crystal; case; method; remark; harmonic vibrational frequency [1/cm]
Q³ α-cristobalite SiO2(101) surface (4.9 SiOH nm⁻²); band of the O-H stretch of OH bonded to Hf (one mode per cell) at the reacting site after the step O-Hf(OMe)3* + H2O → O-Hf(OH)(OMe)2* + MeOH (earlier: Hf(OMe)4 monomer binds at O-H and loses OMe as MeOH), cell area 1.6 nm²; GGA-PBEsol; "such values missed their lab check in r2SCAN+rVV10; the product may have lower forms"; 3716
hydroxylated monoclinic HfO2(-111), with 2.3 terminal OH and 2.3 bridging OH per nm²; "band of the bend of OH bonded to two Hf (the 3rd highest in wavenumber of 3 such; one mode per cell) at the reacting site before the step O-H* + HfCp2Cl2 → O-Hf(C5H5)2Cl* + HCl, 1.3 nm² cell"; GGA-PBEsol; "such values missed their lab check in r2SCAN+rVV10; other bonds also changed, which the equation doesn't show; less sure, as it couples to atoms that were held"; 543